tetragonal sodium cadmium gallium oxide (NaCd2GaO4) [I-42m] by GGA-PBEsol -> hole conductivity effective mass (directional harmonic mean) 0.584 m0, Voigt–Reuss–Hill shear modulus 20.93 GPa, polycrystalline Young's modulus (Hill) 57.87 GPa, single-crystal elastic constant C11 131.9 GPa, single-crystal elastic constant C12 78.27 GPa, single-crystal elastic constant C13 82.69 GPa
monoclinic francium gallium sulfide (FrGaS2) [C2/c] by r²SCAN -> hole conductivity effective mass (directional harmonic mean) 2.432 m0
SrCaMo2O8 [I-4] by r²SCAN (remark: doubtful) -> hole conductivity effective mass (directional harmonic mean) 2.346 m0
monoclinic rubidium potassium copper chloride (RbK2Cu3Cl6) [C2/m] by r²SCAN (remark: doubtful) -> hole conductivity effective mass (directional harmonic mean) 4.722 m0
tetragonal lithium tantalum nitride (LiTaN2) [I-42d] by MS-B86bl (remark: doubtful) -> hole conductivity effective mass (directional harmonic mean) 1.507 m0
rhombohedral cadmium magnesium sulfide (CdMg6S7) [R3m] by OFR2 -> hole conductivity effective mass (directional harmonic mean) 0.666 m0
orthorhombic indium gallium aluminum antimonide (InGaAl3Sb5) [Imm2] by GGA-PBEsol -> hole conductivity effective mass (directional harmonic mean) 0.108 m0, Voigt–Reuss–Hill shear modulus 27.41 GPa, polycrystalline Young's modulus (Hill) 69.74 GPa, Poisson's ratio (Hill) 0.272, theoretical Vickers hardness (H_v, empirical model) 4.139 GPa
tetragonal LiCuInAlS4 [I-4] by vdW-DF2 -> hole conductivity effective mass (directional harmonic mean) 1.286 m0
NaRb2TlCl6 [R-3] by r2SCAN+SOC (remark: doubtful) -> hole conductivity effective mass (directional harmonic mean) 1.923 m0
monoclinic Au2Al2SeS3 [Cm] by r²SCAN (remark: doubtful) -> hole conductivity effective mass (directional harmonic mean) 0.615 m0
tetragonal Cs2Li4BrCl5 [I-42m] by LDA -> hole conductivity effective mass (directional harmonic mean) 1.370 m0, energy relative to the composition-weighted average of CsLi2Br3 and CsLi2Cl3 in their P-4m2 forms 6.948 meV/atom
triclinic NaBaAgSnTeS3 [P1] by GGA-PBEsol -> hole conductivity effective mass (directional harmonic mean) 0.892 m0, Voigt–Reuss–Hill shear modulus 12.30 GPa, polycrystalline Young's modulus (Hill) 32.39 GPa, max. Γ phonon freq. (computed cell) 334.2 1/cm, Poisson's ratio (Hill) 0.317, longitudinal wave velocity of the polycrystalline aggregate 3.113 km s⁻¹
monoclinic calcium zinc cadmium arsenide (Ca4ZnCdAs4) [Cm] by GGA-PBEsol -> hole conductivity effective mass (directional harmonic mean) 0.253 m0, Voigt–Reuss–Hill shear modulus 29.71 GPa, polycrystalline Young's modulus (Hill) 74.06 GPa, max. Γ phonon freq. (computed cell) 250.8 1/cm, energy relative to the composition-weighted average of Ca2CdAs2 and Ca2ZnAs2 in their Cmc21 forms 4.148 meV/atom, Poisson's ratio (Hill) 0.246
KNa2As [Fm-3m] by PBEsol+D3(BJ) -> hole conductivity effective mass (directional harmonic mean) 0.238 m0, Voigt–Reuss–Hill shear modulus 19.56 GPa, polycrystalline Young's modulus (Hill) 46.84 GPa, single-crystal elastic constant C11 44.93 GPa, single-crystal elastic constant C12 16.24 GPa
tetragonal beryllium lead nitride (BePbN2) [I-42d] by GGA-PBEsol (remark: doubtful: the gap is so narrow that the bands may be inverted) -> hole conductivity effective mass (directional harmonic mean) 0.128 m0
trigonal cesium yttrium selenide (CsYSe2) [P-3m1] by LDA+SOC -> hole conductivity effective mass (directional harmonic mean) 0.400 m0
orthorhombic BaSnSeTe [Pmm2] by OFR2 (remark: doubtful) -> hole conductivity effective mass (directional harmonic mean) 0.147 m0
monoclinic radium strontium tungsten oxide (Ra2SrWO6) [C2/m] by GGA-PBEsol (remark: doubtful) -> hole conductivity effective mass (directional harmonic mean) 3.653 m0
rhombohedral CuAlSi2O6 [R32] by OFR2 (remark: doubtful) -> hole conductivity effective mass (directional harmonic mean) 2.969 m0
Ag7TaO6 [R3] by r²SCAN -> hole conductivity effective mass (directional harmonic mean) 1.667 m0
rhombohedral potassium sodium lead bromide (KNaPb2Br6) [R3] by r²SCAN -> hole conductivity effective mass (directional harmonic mean) 0.557 m0
monoclinic copper zinc scandium selenide (CuZnScSe3) [Cm] by TASK (remark: doubtful) -> hole conductivity effective mass (directional harmonic mean) 1.136 m0
tetragonal bismuth niobate [I41/a] by GGA-PBEsol -> hole conductivity effective mass (directional harmonic mean) 1.258 m0
orthorhombic Rb2CaBrClI2 [Immm] by rev-vdW-DF2 -> hole conductivity effective mass (directional harmonic mean) 1.231 m0, Voigt–Reuss–Hill shear modulus 5.68 GPa, polycrystalline Young's modulus (Hill) 15.34 GPa, max. Γ phonon freq. (computed cell) 289.8 1/cm, Poisson's ratio (Hill) 0.351, longitudinal wave velocity of the polycrystalline aggregate 2.679 km s⁻¹
orthorhombic barium calcium oxide (BaCa2O3) [Immm] by r²SCAN -> hole conductivity effective mass (directional harmonic mean) 0.966 m0
monoclinic silver zirconium fluoride (Ag3ZrF7) [Cm] by GGA-PBEsol (remark: doubtful) -> hole conductivity effective mass (directional harmonic mean) 5.859 m0
orthorhombic Cu4TiTe2S2 [Fmm2] by GGA-PBEsol (remark: doubtful) -> hole conductivity effective mass (directional harmonic mean) 0.950 m0
LiNbO3-type magnesium metasilicate by r²SCAN -> hole conductivity effective mass (directional harmonic mean) 1.808 m0
monoclinic yttrium silver lead sulfide (YAgPb2S4) [P2/m] by TM (remark: doubtful) -> hole conductivity effective mass (directional harmonic mean) 0.420 m0
monoclinic Cs2Sn2BrCl5 [Cm] by r²SCAN -> hole conductivity effective mass (directional harmonic mean) 0.862 m0
Ca4H6BrCl [C2/m] by r2SCAN+D3(BJ) -> hole conductivity effective mass (directional harmonic mean) 0.262 m0, max. Γ phonon freq. (computed cell) 1179 1/cm, energy relative to the composition-weighted average of Ca2H3Br and Ca2H3Cl in their P-3m1 forms 2.900 meV/atom
triclinic Be2Al2Si2P5N [P1] by r2SCAN+D3(BJ) -> hole conductivity effective mass (directional harmonic mean) 0.530 m0